DFT results

| formula | symmetry | system | theory | result |
|---|---|---|---|---|
| Mg3ScPt12 | #123 | neutral scandium-on-magnesium antisite (Sc_Mg) (site 1 of 2), 32-atom cell | r²SCAN+SOC | density of states N(E) averaged over approximately E_F ± 0.4 eV 0.712 states/eV per atom |
| ScTiCu4In2 | #123 | neutral scandium monovacancy (V_Sc), 32-atom cell | GGA-PBEsol | density of states N(E) averaged over approximately E_F ± 0.4 eV 0.407 states/eV per atom |
| TaMnCo2 | #225 | neutral cobalt monovacancy (V_Co), 32-atom cell | r²SCAN | density of states N(E) averaged over approximately E_F ± 0.4 eV 0.462 states/eV per atom; spin polarization near the Fermi level 67.38 %; total magnetization of the cell 45.13 μB; largest local spin magnetic moment μ_spin 3.643 μB |
| Fe2B3 | P63/mmc | - | GGA-PBEsol | density of states N(E) averaged over approximately E_F ± 0.4 eV 0.389 states/eV per atom |
| MnFe3Se4 | #111 | phosphorus at the selenium position (P_Se), 1 in 16 | HSE | density of states N(E) averaged over approximately E_F ± 0.4 eV 0.005 states/eV per atom; total magnetization of the cell 3 μB; largest local spin magnetic moment μ_spin 3.779 μB |
| 2H-NbSe2 | - | tantalum at the niobium position (Ta_Nb), 1 in 8 | GFN1-xTB (tight binding) | density of states N(E) averaged over approximately E_F ± 0.4 eV 1.101 states/eV per atom |
| Hf2RuRh | #225 | - | AM05 | density of states N(E) averaged over approximately E_F ± 0.4 eV 0.740 states/eV per atom |
| Bi2O2Te | I4/mmm | Cu substituting for Bi, 1 in 10 | r²SCAN | density of states N(E) averaged over approximately E_F ± 0.4 eV 0.170 states/eV per atom; spin polarization near the Fermi level -9.38 %; total magnetization of the cell 1.001 μB; largest local spin magnetic moment μ_spin 0.624 μB |
| Nb4ZnC2As | Amm2 | - | r²SCAN | density of states N(E) averaged over approximately E_F ± 0.4 eV 0.341 states/eV per atom |
| La8As3P3N | #166 | - | BLYP | density of states N(E) averaged over approximately E_F ± 0.4 eV 0.580 states/eV per atom |
| MgNiAu6 | #123 | copper at the nickel position (Cu_Ni), 1 in 4 | GGA-PBEsol | density of states N(E) averaged over approximately E_F ± 0.4 eV 0.445 states/eV per atom |
| Sc2RhGa8 | #65 | yttrium at the scandium position (Y_Sc), 1 in 6 | r²SCAN | density of states N(E) averaged over approximately E_F ± 0.4 eV 0.305 states/eV per atom |
| AcMoGeO6 | P312 | neutral H interstitial, 27-atom cell | TM | density of states N(E) averaged over approximately E_F ± 0.4 eV 0.209 states/eV per atom; spin polarization near the Fermi level 76.94 %; total magnetization of the cell 4 μB; largest local spin magnetic moment μ_spin 1.242 μB |
| Mg4AgIn5 | #123 | neutral magnesium-on-indium antisite (Mg_In) (site 1 of 3), 40-atom cell | r²SCAN+D3(BJ)-ATM | density of states N(E) averaged over approximately E_F ± 0.4 eV 0.370 states/eV per atom |
| ScMnPd6 | #123 | titanium at the manganese position (Ti_Mn), 1 in 4 | SOGGA | density of states N(E) averaged over approximately E_F ± 0.4 eV 0.792 states/eV per atom; spin polarization near the Fermi level 5.49 %; total magnetization of the cell 12.61 μB; largest local spin magnetic moment μ_spin 3.908 μB |
| Ba2GaAl4Si3 | #115 | neutral aluminum monovacancy (V_Al) (site 3 of 3), 40-atom cell | r²SCAN | density of states N(E) averaged over approximately E_F ± 0.4 eV 0.278 states/eV per atom |